First-principles data

- ordered Sn0.6Ge0.2Si0.2 (R3m): r2SCAN+rVV10 (remark: doubtful: it includes the strain energy of another functional's geometry) formation enthalpy 0.1 eV atom⁻¹
- ScSeF (P63/mmc): DFT (LDA) formation enthalpy -2.7 eV atom⁻¹